Relaxed structures from a DFT study of interstitial Ni at the P core of the perfect 60° dislocation in GaP (F-43m)

They can include metastable forms and reference structures, such as a clean host or a free molecule. Learned potentials proposed many of the starting structures, and made any amorphous part.

The defect in the dipole's cell (Ga288NiP288, charge +2), relaxed in r2SCAN:
577
Lattice="18.2202 -18.9769 -0.8794 21.7806 18.9769 0.4988 0 0 15.4207" pbc="T T T"
P 23.85 -0.412 -0.212
P 22.122 -3.561 0.013
Ga 17.638 -2.765 -0.007
Ga 24.339 -2.754 0.017
P 20.068 -6.718 0.149
Ga 22.286 -5.929 0.134
P 15.488 -3.61 0.068
P 19.843 -16.204 0.189
Ga 15.503 -15.42 0.238
Ga 22.123 -15.398 0.19
P 22.293 -13.03 0.22
Ga 24.563 -12.264 0.246
Ga 17.864 -12.247 0.24
P 17.906 -9.885 0.242
P 24.618 -9.871 0.224
Ga 20.121 -9.085 0.205
P 26.879 -6.646 0.201
Ga 15.647 -5.967 0.198
P 29.165 -3.292 0.183
P 15.652 -13.062 0.293
Ga 13.539 -9.168 0.329
Ga 26.873 -9.067 0.266
P 13.494 -6.845 0.306
Ga 29.132 -5.754 0.263
Ga 11.274 -3.24 0.347
P 11.33 -9.904 0.466
Ga 31.621 -2.632 0.47
P 10.851 -0.947 0.508
Ga 9.095 -6.179 0.576
P 38.888 -0.417 0.631
P 6.873 -6.801 0.677
P 9.097 -3.884 0.697
P 32.247 -0.311 0.701
Ga 34.558 0.425 0.66
Ga 4.958 -2.745 0.805
P 35.062 2.758 0.797
Ga 33.119 6.759 0.913
P 5.474 -0.408 0.99
Ga 1.16 0.43 1.008
Ga 30.906 3.808 0.959
P 30.894 6.104 1.014
Ga 7.74 0.383 1.084
P 8.448 2.668 1.142
P 28.748 3.003 1.115
Ga 28.661 9.86 1.11
P 10.873 5.785 1.245
Ga 26.496 6.8 1.192
P 13.132 9.087 1.248
P 26.456 9.125 1.209
Ga 10.879 3.347 1.28
P 24.336 5.949 1.308
Ga 13.127 6.666 1.304
P 19.875 9.083 1.334
Ga 15.389 9.879 1.313
Ga 22.091 9.887 1.303
P 22.145 12.249 1.328
P 15.45 12.271 1.314
Ga 24.358 13.066 1.282
P 15.635 2.731 1.448
Ga 24.465 3.6 1.369
P 17.699 5.921 1.375
Ga 19.918 6.718 1.364
Ga 17.721 13.037 1.352
P 17.916 15.406 1.409
P 24.521 15.427 1.355
Ga 20.199 16.216 1.414
P 22.316 2.753 1.463
Ga 17.854 3.555 1.46
P 13.95 -0.505 1.657
P 20.527 -0.419 1.699
P 27.159 -0.338 1.711
Ga 16.099 0.391 1.653
Ga 22.699 0.408 1.676
P 18.765 -3.57 1.945
Ga 20.954 -2.766 1.914
P 25.574 -3.509 1.988
Ga 14.416 -2.838 1.998
Ga 27.829 -2.653 2.039
Ga 29.071 0.87 1.963
Ga 18.777 -15.398 2.124
Ga 21.186 -12.236 2.149
P 21.24 -9.867 2.138
Ga 23.48 -9.08 2.141
P 16.75 -6.742 2.131
P 23.446 -6.701 2.079
Ga 18.942 -5.932 2.07
Ga 25.684 -5.892 2.105
P 16.536 -16.23 2.156
P 18.948 -13.035 2.164
Ga 14.601 -12.251 2.236
P 27.996 -9.905 2.216
Ga 16.812 -9.098 2.176
P 30.266 -6.611 2.221
P 12.387 -3.901 2.227
P 14.619 -9.912 2.26
Ga 12.424 -6.2 2.281
Ga 10.224 -9.186 2.421
Ga 32.556 -5.881 2.357
P 32.713 -3.494 2.405
P 10.211 -6.878 2.473
Ga 35.06 -2.75 2.462
Ga 5.825 -5.993 2.624
Ga 8.07 -3.013 2.635
P 35.569 -0.414 2.578
Ga 37.853 0.406 2.566
P 5.878 -3.65 2.71
Ga 31.362 0.692 2.671
Ga 34.101 3.64 2.744
P 10.724 -0.888 2.794
P 34.176 5.968 2.82
P 2.215 -0.392 2.923
P 31.899 2.963 2.857
P 8.575 -0.701 2.975
Ga 4.5 0.436 2.95
P 4.999 2.772 2.998
Ga 7.334 3.521 3.05
Ga 29.802 6.826 2.965
P 29.77 9.135 3.017
Ga 27.65 3.759 3.064
P 7.455 5.903 3.072
P 27.607 6.069 3.104
Ga 9.74 6.648 3.146
Ga 23.231 6.738 3.24
P 16.522 9.087 3.249
P 23.182 9.091 3.224
Ga 12.009 9.933 3.155
Ga 25.374 9.903 3.152
P 25.399 12.245 3.195
P 12.168 2.665 3.267
P 25.571 2.804 3.302
Ga 14.438 3.523 3.339
P 14.308 5.902 3.255
P 21.04 5.926 3.296
Ga 16.553 6.708 3.29
Ga 18.764 9.874 3.262
P 18.826 12.244 3.276
Ga 21.066 13.045 3.267
P 21.262 15.41 3.329
Ga 23.506 16.245 3.306
Ga 12.699 0.362 3.448
P 19.01 2.755 3.411
Ga 21.198 3.567 3.377
P 17.223 -0.422 3.619
P 23.85 -0.412 3.644
Ga 19.396 0.406 3.602
Ga 25.982 0.48 3.594
P 15.499 -3.609 3.948
P 22.122 -3.561 3.872
Ga 17.649 -2.766 3.861
Ga 24.34 -2.754 3.874
P 19.847 -16.203 4.042
Ga 22.127 -15.395 4.048
P 20.068 -6.718 4.008
Ga 22.286 -5.93 3.993
P 29.166 -3.291 4.039
Ga 11.185 -3.04 4.005
Ga 15.501 -15.417 4.097
P 22.293 -13.027 4.078
Ga 24.56 -12.254 4.11
Ga 17.864 -12.246 4.1
P 17.906 -9.884 4.102
P 24.618 -9.865 4.083
Ga 20.122 -9.085 4.065
Ga 26.874 -9.063 4.125
P 26.879 -6.643 4.058
Ga 15.651 -5.966 4.063
Ga 29.133 -5.753 4.119
P 15.651 -13.058 4.155
Ga 13.54 -9.162 4.217
P 13.499 -6.838 4.224
P 11.334 -9.909 4.325
Ga 31.621 -2.631 4.326
Ga 9.115 -6.129 4.416
P 6.89 -6.775 4.525
P 9.086 -3.813 4.513
P 38.892 -0.417 4.48
Ga 34.556 0.427 4.516
P 32.246 -0.31 4.558
Ga 4.984 -2.743 4.679
P 35.061 2.761 4.656
Ga 30.905 3.807 4.815
Ga 33.121 6.755 4.77
P 5.578 -0.416 4.857
Ga 1.167 0.43 4.851
P 30.895 6.103 4.87
Ga 7.921 0.371 4.951
P 8.496 2.681 4.976
P 28.748 3.003 4.971
Ga 26.502 6.808 5.048
Ga 28.672 9.88 4.965
P 10.881 5.81 5.099
P 13.136 9.097 5.103
P 26.465 9.135 5.063
Ga 24.361 13.068 5.142
Ga 10.918 3.384 5.154
Ga 24.469 3.604 5.225
P 17.7 5.923 5.23
P 24.34 5.954 5.164
Ga 13.136 6.68 5.163
Ga 19.919 6.72 5.219
P 19.877 9.085 5.189
Ga 15.394 9.886 5.169
Ga 22.092 9.888 5.16
P 15.453 12.276 5.169
P 22.147 12.251 5.185
Ga 17.724 13.04 5.206
P 24.538 15.43 5.216
P 15.633 2.745 5.299
P 22.32 2.756 5.319
Ga 17.855 3.556 5.315
P 17.918 15.408 5.263
Ga 20.201 16.217 5.266
P 13.827 -0.487 5.422
Ga 16.01 0.393 5.469
Ga 22.707 0.411 5.536
P 20.538 -0.416 5.562
P 27.158 -0.338 5.568
P 18.766 -3.568 5.811
P 25.574 -3.51 5.845
Ga 14.345 -2.813 5.827
Ga 20.956 -2.765 5.774
Ga 29.07 0.87 5.821
P 23.448 -6.703 5.938
Ga 18.942 -5.93 5.93
Ga 27.829 -2.653 5.896
P 16.541 -16.231 6.01
Ga 18.782 -15.399 5.978
P 18.951 -13.036 6.02
Ga 21.189 -12.238 6.008
P 21.242 -9.868 5.996
Ga 16.812 -9.093 6.036
Ga 23.482 -9.084 6.004
P 16.75 -6.738 5.995
Ga 25.685 -5.893 5.964
P 12.225 -3.664 6.029
Ga 14.599 -12.249 6.101
P 14.621 -9.91 6.135
P 27.997 -9.903 6.073
P 30.267 -6.609 6.077
Ga 12.363 -6.01 6.115
Ga 32.557 -5.88 6.212
Ga 10.23 -9.166 6.266
P 10.206 -6.855 6.314
P 32.714 -3.494 6.26
Ga 35.061 -2.75 6.316
P 35.57 -0.415 6.43
Ga 37.854 0.405 6.414
Ga 5.845 -5.974 6.48
Ga 8.146 -2.971 6.509
Ga 31.361 0.693 6.529
P 5.939 -3.631 6.573
Ga 34.099 3.643 6.603
P 31.898 2.965 6.714
P 34.175 5.972 6.682
P 8.796 -0.712 6.83
P 2.216 -0.395 6.762
Ga 4.504 0.424 6.777
P 5.01 2.761 6.845
Ga 29.805 6.835 6.819
Ga 7.351 3.507 6.902
Ga 27.652 3.762 6.92
P 7.462 5.893 6.921
P 29.776 9.146 6.871
P 27.61 6.074 6.959
Ga 9.745 6.651 7.007
Ga 12.01 9.936 7.012
Ga 25.38 9.91 7.006
P 25.415 12.254 7.05
P 12.186 2.642 7.1
P 14.31 5.904 7.111
Ga 16.553 6.71 7.145
Ga 23.233 6.74 7.095
P 16.523 9.089 7.104
P 23.187 9.095 7.079
Ga 18.764 9.874 7.117
P 18.825 12.244 7.131
Ga 21.065 13.045 7.122
P 25.573 2.806 7.159
Ga 14.429 3.523 7.19
Ga 21.197 3.567 7.232
P 21.042 5.927 7.15
P 21.26 15.408 7.182
Ga 23.503 16.243 7.156
Ga 12.644 0.289 7.272
P 19.008 2.757 7.264
P 17.181 -0.414 7.443
Ga 19.366 0.403 7.44
P 23.85 -0.41 7.504
Ga 25.982 0.483 7.452
P 22.123 -3.559 7.729
Ga 17.611 -2.757 7.703
Ga 24.341 -2.753 7.731
Ga 22.287 -5.927 7.849
P 15.452 -3.589 7.783
P 19.856 -16.207 7.895
Ga 15.503 -15.422 7.95
Ga 22.142 -15.406 7.9
P 22.299 -13.037 7.933
P 24.624 -9.882 7.941
Ga 20.123 -9.083 7.92
P 20.069 -6.717 7.865
P 26.88 -6.648 7.916
Ga 15.629 -5.943 7.911
P 29.166 -3.292 7.894
P 15.655 -13.065 8.009
Ga 24.571 -12.28 7.972
Ga 17.864 -12.246 7.954
P 17.908 -9.884 7.957
Ga 26.876 -9.07 7.985
P 13.452 -6.755 8.046
Ga 29.133 -5.755 7.976
Ga 11.196 -2.941 8.034
P 10.677 -0.675 7.972
Ga 13.516 -9.098 8.055
P 11.325 -9.883 8.182
Ga 31.621 -2.633 8.181
Ga 9.107 -6.16 8.27
P 38.889 -0.419 8.329
P 6.883 -6.791 8.383
P 9.117 -3.874 8.367
P 32.248 -0.311 8.413
Ga 34.558 0.425 8.37
Ga 4.972 -2.756 8.523
P 35.062 2.758 8.509
Ga 33.119 6.776 8.626
P 5.504 -0.43 8.711
Ga 7.82 0.337 8.675
Ga 1.161 0.428 8.689
Ga 30.906 3.816 8.671
P 30.896 6.113 8.726
P 8.499 2.637 8.814
P 28.749 3.009 8.827
Ga 28.666 9.871 8.821
Ga 26.498 6.804 8.903
P 26.461 9.129 8.918
Ga 10.922 3.353 8.976
P 10.882 5.792 8.95
P 24.337 5.95 9.019
Ga 13.132 6.674 9.016
P 13.134 9.093 8.959
P 19.877 9.085 9.044
Ga 15.392 9.884 9.024
Ga 22.093 9.887 9.014
P 22.146 12.249 9.039
P 15.452 12.274 9.025
Ga 24.36 13.062 8.994
P 15.638 2.746 9.149
Ga 24.464 3.601 9.081
P 17.701 5.925 9.085
Ga 19.919 6.72 9.074
Ga 17.723 13.038 9.062
P 17.917 15.406 9.118
P 24.53 15.421 9.066
Ga 20.201 16.214 9.119
P 22.313 2.755 9.175
Ga 17.853 3.559 9.168
P 13.877 -0.484 9.274
Ga 16.031 0.394 9.337
P 20.512 -0.415 9.411
P 27.162 -0.336 9.423
Ga 22.688 0.409 9.388
Ga 20.941 -2.762 9.622
P 18.749 -3.564 9.651
P 25.576 -3.509 9.7
Ga 14.345 -2.796 9.701
Ga 29.073 0.875 9.676
Ga 18.782 -15.402 9.827
P 21.244 -9.87 9.848
P 16.74 -6.731 9.837
P 23.449 -6.704 9.79
Ga 18.933 -5.926 9.778
Ga 25.686 -5.893 9.818
Ga 27.831 -2.652 9.751
P 16.542 -16.236 9.862
P 18.952 -13.039 9.871
Ga 14.597 -12.24 9.94
Ga 21.19 -12.24 9.858
P 27.998 -9.922 9.931
Ga 16.807 -9.088 9.884
Ga 23.483 -9.085 9.853
P 30.265 -6.615 9.933
P 14.613 -9.897 9.958
Ga 12.36 -6.007 10.002
P 12.24 -3.674 9.979
Ga 10.225 -9.149 10.136
Ga 32.555 -5.883 10.068
P 32.713 -3.496 10.115
P 10.196 -6.837 10.192
Ga 35.06 -2.752 10.171
Ga 5.837 -5.985 10.334
Ga 8.142 -3.024 10.321
P 35.572 -0.417 10.284
Ga 37.857 0.402 10.268
P 5.926 -3.645 10.42
Ga 31.364 0.694 10.382
Ga 34.101 3.645 10.454
P 34.175 5.974 10.53
P 8.73 -0.755 10.561
P 2.172 -0.398 10.618
Ga 4.434 0.426 10.606
P 31.9 2.966 10.567
P 5.016 2.744 10.707
Ga 29.804 6.839 10.677
P 29.774 9.15 10.73
Ga 7.394 3.446 10.759
Ga 27.65 3.765 10.775
P 7.469 5.852 10.787
P 27.609 6.076 10.815
P 12.2 2.652 10.935
Ga 9.751 6.621 10.866
P 23.184 9.091 10.935
Ga 12.008 9.927 10.868
Ga 25.377 9.905 10.861
P 25.408 12.247 10.906
P 25.572 2.807 11.013
Ga 14.434 3.525 11.035
P 14.311 5.905 10.965
P 21.038 5.924 11.007
Ga 16.552 6.71 11
Ga 23.23 6.737 10.951
P 16.522 9.088 10.96
Ga 18.763 9.873 10.972
P 18.824 12.242 10.986
Ga 21.064 13.042 10.976
P 21.258 15.406 11.038
Ga 23.501 16.234 11.01
Ga 12.634 0.303 11.077
P 19 2.754 11.122
Ga 21.19 3.564 11.089
P 17.174 -0.419 11.319
Ga 19.359 0.402 11.308
Ga 25.98 0.483 11.303
P 23.847 -0.411 11.352
P 15.467 -3.595 11.641
P 22.119 -3.56 11.576
Ga 17.621 -2.761 11.561
Ga 24.337 -2.753 11.582
P 19.847 -16.205 11.748
Ga 22.129 -15.403 11.747
P 20.066 -6.717 11.712
Ga 22.284 -5.928 11.699
P 29.167 -3.293 11.749
Ga 15.504 -15.421 11.799
P 22.296 -13.034 11.784
Ga 24.567 -12.275 11.815
Ga 17.864 -12.247 11.804
P 17.906 -9.884 11.804
P 24.622 -9.88 11.789
Ga 20.121 -9.084 11.77
Ga 26.875 -9.072 11.835
P 26.88 -6.649 11.769
Ga 15.636 -5.949 11.767
Ga 29.133 -5.756 11.83
P 10.604 -0.561 11.771
P 15.653 -13.062 11.851
Ga 13.529 -9.138 11.901
P 13.477 -6.808 11.886
Ga 11.149 -2.866 11.927
P 11.329 -9.898 12.033
Ga 31.623 -2.632 12.036
Ga 9.102 -6.107 12.148
P 6.886 -6.774 12.245
P 38.882 -0.42 12.19
Ga 34.561 0.426 12.224
P 9.08 -3.802 12.265
P 32.25 -0.311 12.266
Ga 7.574 0.175 12.35
Ga 4.957 -2.813 12.381
P 35.063 2.76 12.362
Ga 30.906 3.81 12.524
Ga 33.119 6.764 12.479
P 5.359 -0.473 12.57
Ga 1.148 0.432 12.557
P 30.895 6.106 12.579
P 8.524 2.589 12.729
P 28.749 3.004 12.68
Ga 28.669 9.883 12.679
Ga 10.925 3.301 12.82
P 10.89 5.764 12.817
Ga 26.5 6.809 12.759
P 13.134 9.086 12.815
P 26.464 9.136 12.775
Ga 24.465 3.603 12.935
P 17.692 5.914 12.941
P 24.339 5.953 12.874
Ga 13.129 6.664 12.872
Ga 19.912 6.712 12.93
P 19.871 9.077 12.9
Ga 15.39 9.88 12.879
Ga 22.087 9.88 12.87
P 22.139 12.24 12.896
P 15.45 12.271 12.88
Ga 17.721 13.036 12.917
Ga 24.352 13.048 12.851
P 24.514 15.403 12.927
P 15.616 2.727 13.008
P 22.316 2.756 13.029
Ga 17.839 3.545 13.028
P 17.914 15.405 12.973
Ga 20.196 16.213 12.974
P 13.795 -0.506 13.179
Ga 15.981 0.37 13.204
Ga 22.698 0.41 13.242
P 20.527 -0.418 13.263
P 27.158 -0.338 13.275
Ni 9.572 0.698 13.277
P 18.762 -3.568 13.505
Ga 20.951 -2.765 13.476
Ga 29.071 0.87 13.527
P 23.446 -6.703 13.642
Ga 18.941 -5.93 13.632
P 25.573 -3.51 13.552
Ga 14.361 -2.809 13.558
Ga 27.828 -2.653 13.604
P 16.539 -16.231 13.717
Ga 18.78 -15.401 13.686
P 18.95 -13.038 13.726
Ga 21.187 -12.24 13.711
P 21.241 -9.869 13.7
Ga 16.813 -9.097 13.737
Ga 23.481 -9.085 13.704
P 16.75 -6.74 13.689
Ga 25.684 -5.893 13.67
Ga 14.602 -12.258 13.793
P 14.624 -9.921 13.809
P 27.997 -9.917 13.782
P 30.266 -6.614 13.788
Ga 12.376 -6.089 13.823
P 12.277 -3.763 13.759
Ga 32.556 -5.883 13.923
Ga 10.224 -9.173 13.982
P 10.196 -6.863 14.036
P 32.713 -3.495 13.971
Ga 35.061 -2.751 14.028
P 35.572 -0.415 14.142
Ga 37.857 0.405 14.13
Ga 5.858 -5.951 14.197
Ga 31.363 0.691 14.235
P 5.973 -3.596 14.297
Ga 8.191 -2.891 14.261
Ga 34.1 3.64 14.309
P 31.899 2.963 14.422
P 34.176 5.968 14.385
P 2.17 -0.395 14.482
Ga 4.427 0.451 14.517
Ga 29.802 6.829 14.529
P 4.989 2.763 14.556
Ga 7.344 3.482 14.595
Ga 27.65 3.759 14.629
P 7.458 5.878 14.63
P 29.771 9.138 14.582
P 27.607 6.07 14.669
Ga 9.742 6.63 14.706
Ga 12.008 9.929 14.72
Ga 25.384 9.918 14.718
P 8.956 -0.651 14.829
P 12.149 2.578 14.843
P 14.297 5.877 14.823
Ga 23.233 6.742 14.806
P 16.516 9.076 14.815
P 23.189 9.098 14.789
Ga 18.757 9.866 14.828
P 18.82 12.238 14.841
P 25.424 12.265 14.763
Ga 21.059 13.04 14.832
P 25.571 2.804 14.868
Ga 14.413 3.488 14.904
Ga 21.194 3.566 14.942
P 21.041 5.926 14.861
Ga 16.542 6.694 14.856
P 21.249 15.405 14.893
Ga 23.489 16.237 14.866
P 19.005 2.752 14.975
Ga 12.735 0.27 15.127
P 17.196 -0.424 15.159
Ga 19.377 0.4 15.152
Ga 25.981 0.481 15.158
